Compound; Case; Theory; Remark; Unpaired-spin count for q = +2; Unpaired-spin count for q = +1; Unpaired-spin count for q = -1; μ_Cr in the PAW sphere at defect charge state q = +2 [μ_B]; μ_Cr in the PAW sphere at defect charge state q = +1 [μ_B]; μ_Cr in the PAW sphere at defect charge state q = -1 [μ_B]
alpha-molybdenum(IV) telluride; Cr at an interstitial site (Cr_i); r2SCAN+rVV10; a lower state may be missing; 4; 1; 3; 3.40; 1.23; 2.09